When Fe₇Co in R3̄m, No. 166 is calculated with HISS, the net moment is 2.90 μB per atom.
We ran WC on Hf2ZrPtS8 in C2/m (remark: doubtful: it includes the strain energy of another functional's geometry) and found that its energy of formation is -1.22 eV per atom.
When SrAu₂AgZn₂ in C2/m, No. 12 is calculated with DFT (LDA), the density of states within about 0.4 eV of the Fermi level is 0.364 states/eV per atom.
We ran optB88-vdW+SOC on SnTi₂Se₆ in R3̄, No. 148 and found that its density of states within about 0.2 eV of the Fermi level is 0.365 states/eV per atom.
We ran DFT (r2SCAN) on Cd3HgSSe3 in Pm and found that its mean distance from Cd to its 4 nearest neighbours is 2.633 Å and its mean distance from Hg to its 4 nearest neighbours is 2.640 Å.
When TaCoGe in P4/nmm, No. 129 (under uniaxial strain of +1.5% in the [001] direction) is calculated with SevenNet-l3i5 (machine-learned potential) (remark: without LO-TO splitting), the top optical phonon is 281 cm⁻¹.
We ran MS2 on Nb₃B₄ in Immm, No. 71 and found that its density of states within about 0.2 eV of the Fermi level is 0.301 states/eV per atom.
We ran DFT (r2SCAN) on TiSi₄TaC₆ in P3m1, No. 156 ((101̄0)-plane biaxial strain: +1.2%) (remark: doubtful) and found that its electron-phonon coupling constant λ is 0.733 and its electrons' mean free path at 300 K is 3.091 nm.